compound  symmetry  method  refractive index at long wavelengths  electronic permittivity  refractive index at 589 nm  birefringence at long wavelengths  birefringence at 589 nm  onset of direct absorption at 1 per μm [eV]
Cs1 K2 Po4 Ta1  I4̄2m  r²SCAN shifted to the HSE06 gap+SOC  2.55  6.52  2.90  0.037  0.107  1.22